DFT results

## Co6GaAl5 [Cmmm, No. 65], (0 1 0) surface plane, 6.0 Å thin film
r2SCAN meta-GGA results
theoretical band gap: 0.00 eV

## PbO [P6_3mc, No. 186]
HSE06 hybrid DFT results
theoretical band gap: 2.38 eV
lab value: PbO (tetragonal, P4/nmm): band gap = 1.9 eV (indirect)

## ScIrGa2 [Cmcm, No. 63], (1 1 0) surface plane, 3.8 Å thin film
HSE06 hybrid DFT results
theoretical band gap: 0.00 eV

## MgSiO3 post-perovskite [Cmcm, No. 63], (1 1 0) surface plane, 10.3 Å thin film
HSE06 hybrid DFT results
theoretical band gap: 5.14 eV
lab value: bulk MgSiO3 (enstatite, Pbca): band gap = 8.8 eV (300 K, normal-incidence specular reflectance)

## SbS2 [C2/m, No. 12], ultrathin sheet, 2-layer-thick film
r²SCAN+D3(BJ) results
theoretical band gap: 1.46 eV

## Sc3BiTe2 [I4/mmm]
DFT-LDA results
theoretical band gap: 0.00 eV

## AuCu5Sn6 [P-31m], (11-20) surface, 3.6 Å film
HISS results
theoretical band gap: 0.00 eV

## WNi2 [P6/mmm], (10-10) surface, 10.5 Å film
HSE06 hybrid DFT results
theoretical band gap: 0.00 eV